{"compound": "La2MgCoAl", "space_group": "P4/mmm", "method": "r²SCAN", "net magnetic moment μ [μ_B/atom]": 0.12}
{"compound": "Sc5Ag2", "space_group": "Ibam", "method": "r²SCAN", "net magnetic moment μ [μ_B/atom]": 0.13}
{"compound": "Y7SbSe5", "space_group": "Cmcm", "method": "r2SCAN+rVV10", "net magnetic moment μ [μ_B/atom]": 0.06}
{"compound": "La2RhPt3Ge4", "space_group": "P-4m2", "method": "r²SCAN", "net magnetic moment μ [μ_B/atom]": 0.06}
{"compound": "Sc7Ge2Te2", "space_group": "Imm2", "method": "r²SCAN", "net magnetic moment μ [μ_B/atom]": 0.00}
{"compound": "Li5AmO6", "space_group": "C2/m", "method": "r²SCAN", "net magnetic moment μ [μ_B/atom]": 0.17}
{"compound": "Fe3Pt5", "space_group": "Ibam", "method": "r²SCAN", "net magnetic moment μ [μ_B/atom]": 1.48}
{"compound": "Fe2PtCu", "space_group": "Pmmn", "method": "r²SCAN", "net magnetic moment μ [μ_B/atom]": 1.59}